Within PBEsol ΔSCF on r2SCAN+rVV10 geometries, a surface Pt atom (bonded to 9 Pt, and to 2 Si of the adsorbate; 0.2 Å above the adsorbate-free surface's top heavy atom) beside reacted Si2H6 (split into 2 × SiH (on Pt) and 4 × H (on Pt)) on bare Pt(111) surface (θ = 0.94 nm⁻²) (remark: its lab check passed, but had no case like this; other products may be lower) is found to have a binding energy of the Pt 4f7/2 photoemission line (zero at the Fermi level, calibrated using one measured line) of 71.91 eV and a Pt 4f7/2 BE shift from the substrate signal of 0.85 eV.